Simulation summary

We ran r2SCAN on HSE06 geometries on C on O's site next to N on O's site in HfO2 (Pca21) (charge 0, spin 1/2, on the O site with 4 Hf at a mean 2.18 Å and the O site with 4 Hf at a mean 2.18 Å, about C1 symmetry, nucleus: Hf with 6 O at 2.03 to 2.38 Å and 1 C at 2.57 Å, 2.57 Å from the atom with the most spin) (remark: the electron may be partly the host's own; the isotropic part lacks core polarization) and found that its ¹⁷⁷Hf Fermi contact hyperfine interaction is 33.2 MHz and its ¹⁷⁷Hf anisotropic hyperfine parameter b (A∥ = a + 2b) is 6.19 MHz.